Calculated properties

carbon (C) (Fd-3m), Mg_C-Hᵢ complex, charge +1, spin 1, about C3v symmetry, nucleus: Mg with 1 H at 1.58 Å and 10 C at 1.82 to 2.59 Å, part of the defect, 1.82 Å from the atom with the most spin
functional: DD-PBE0 on HSE06 geometries
²⁵Mg quadrupolar coupling constant CQ: 15.1 MHz
atomic spin population (Voronoi partitioning): 0.099 electrons

beta-trisilicon tetranitride, Mg_Si-Oᵢ complex, charge -1, spin 1/2, about Cs symmetry, nucleus: Mg with 4 N at 1.91 to 2.22 Å and 1 O at 2.25 Å, part of the defect, 2.25 Å from the atom with the most spin
functional: r2SCAN on HSE06 geometries
²⁵Mg quadrupolar coupling constant CQ: 27.0 MHz
atomic spin population (Voronoi partitioning): 0.007 electrons

rock-salt magnesia, Rh_Mg, charge +2, spin 1/2, about D4h symmetry, nucleus: Mg with 6 O at 2.05 to 2.15 Å, 3.03 Å from the atom with the most spin, mean of 4 alike
functional: r2SCAN on HSE06 geometries
²⁵Mg quadrupolar coupling constant CQ: -2.88 MHz
atomic spin population (Voronoi partitioning): 0.004 electrons

α-aluminium oxide (R-3c), Mg_Al-Zr_Al complex, charge +1, spin 1/2, about C1 symmetry, nucleus: Mg with 6 O at 1.89 to 2.37 Å, part of the defect, 2.37 Å from the atom with the most spin
functional: HSE06
²⁵Mg quadrupolar coupling constant CQ: 10.8 MHz
ηQ: 0.59
atomic spin population (Voronoi partitioning): 0.005 electrons
integrated s spin density inside the atomic PAW sphere: -0.001 electrons
integrated d spin density inside the atomic PAW sphere: 0.001 electrons

α-quartz silicon dioxide, Mg_Si-Liᵢ complex, charge 0, spin 1/2, about C1 symmetry, nucleus: Mg with 4 O at 1.83 to 1.99 Å and 1 Li at 2.60 Å, part of the defect, 1.99 Å from the atom with the most spin
functional: r2SCAN on HSE06 geometries
²⁵Mg quadrupolar coupling constant CQ: -15.4 MHz
atomic spin population (Voronoi partitioning): -0.005 electrons

4H-carborundum, Mg_Si-Mg_Si complex, 4H polytype, charge -1, spin 3/2, on the hexagonal site of Si and the quasi-cubic site of Si, about C1 symmetry, nucleus: Mg with 4 C at 2.05 to 2.17 Å, part of the defect, 2.07 Å from the atom with the most spin
functional: PBEsol on HSE06 geometries
remark: the sign means little, as η is near 1
²⁵Mg quadrupolar coupling constant CQ: 7.68 MHz

wurtzite aluminium nitride (P6₃mc), Be_Al-Mg_Al complex, charge -1, spin 1/2, about Cs symmetry, nucleus: Mg with 4 N at 1.98 to 2.20 Å, part of the defect, 2.2 Å from the atom with the most spin
functional: HSE06
²⁵Mg quadrupolar coupling constant CQ: 19.3 MHz
ηQ: 0.20
atomic spin population (Voronoi partitioning): 0.034 electrons
integrated s spin density inside the atomic PAW sphere: -0.001 electrons
l = 1 component of the spin population in the atom's PAW sphere: 0.009 electrons
integrated d spin density inside the atomic PAW sphere: 0.005 electrons

ferroelectric orthorhombic hafnium dioxide, Mg_Hf-Sc_Hf complex, charge 0, spin 1/2, about C1 symmetry, nucleus: Mg with 7 O at 1.98 to 2.43 Å, part of the defect, 2.43 Å from the atom with the most spin
functional: HSE06
remark: a lower, rearranged state exists; the electron may be partly the host's own
²⁵Mg quadrupolar coupling constant CQ: 9.61 MHz
ηQ: 0.84
atomic spin population (Voronoi partitioning): -0.001 electrons

β-gallia, F_O-Mg_Ga complex, charge +1, spin 1/2, on the O site with 3 Ga at a mean 1.91 Å and the Ga site with 6 O at a mean 2.00 Å, about C1 symmetry, nucleus: Mg with 5 O at 1.96 to 2.13 Å and 1 F at 2.11 Å, part of the defect, 2.13 Å from the atom with the most spin
functional: r2SCAN on HSE06 geometries
²⁵Mg quadrupolar coupling constant CQ: -10.3 MHz
atomic spin population (Voronoi partitioning): -0.004 electrons

hexagonal boron nitride, B_N-Mg_B complex, at the measured lattice, charge +2, spin 1/2, about Cs symmetry, nucleus: Mg with 3 N at 2.15 to 2.18 Å and 1 B at 2.28 Å, part of the defect, 2.28 Å from the atom with the most spin
functional: DD-PBE0 on HSE06 geometries
remark: the sign means little, as η is near 1
²⁵Mg quadrupolar coupling constant CQ: 11.6 MHz

wurtzite zinc(II) oxide (P6₃mc), Ag_Zn-Mg_Zn complex, charge 0, spin 1/2, about C1 symmetry, nucleus: Mg with 4 O at 1.92 to 1.96 Å, part of the defect, 3.37 Å from the atom with the most spin
functional: PBEsol on HSE06 geometries
²⁵Mg quadrupolar coupling constant CQ: -2.69 MHz
atomic spin population (Voronoi partitioning): 0.000 electrons

wurtzite gallium(III) nitride, Mg_Ga-Mg_Ga complex, charge -1, spin 1/2, about Cs symmetry, nucleus: Mg with 4 N at 2.01 to 2.10 Å, part of the defect, 2.1 Å from the atom with the most spin
functional: HSE06
²⁵Mg quadrupolar coupling constant CQ: 10.8 MHz
ηQ: 0.56
atomic spin population (Voronoi partitioning): 0.014 electrons
integrated s spin density inside the atomic PAW sphere: -0.002 electrons
l = 1 component of the spin population in the atom's PAW sphere: 0.004 electrons
integrated d spin density inside the atomic PAW sphere: 0.004 electrons